DFT-HSE06 predicts that a regular O atom (as a self-trapping site) near the interface of amorphous HfO2 on amorphous In3GaZn2O8 (4.3 Å into the amorphous In3GaZn2O8 from interface 2, at a site bonded to 3 In, Fermi level at the VBM of amorphous In3GaZn2O8) (remark: one site in one model; not checked against measurements) has an energy to form charge state 0 from the neutral as-built site of 0.00 eV.
DFT-HSE06 predicts that a regular Hf atom (as a self-trapping site) near the interface of HfO2/SiO2 on Si(001) (model 2) (0.5 Å into the amorphous SiO2 from interface 2, the first interface of SiO2 with HfO2, at a site bonded to 5 O, Fermi level at the VBM of Si) (remark: one site in one model; not checked against measurements) has an energy to form charge state 0 from the neutral as-built site of 0.00 eV.
DFT-r2SCAN gives a regular Si atom (as a self-trapping site) near the interface of HfO2/SiO2 on Si0.75Ge0.25(001) strained to Si (0.2 Å into the amorphous HfO2 from interface 2, the first interface of SiO2 with HfO2, at a site bonded to 4 O, Fermi level at the VBM of Si0.75Ge0.25) (remark: one site in one model; not checked against measurements) an energy to form charge state 0 from the neutral as-built site of 0.00 eV.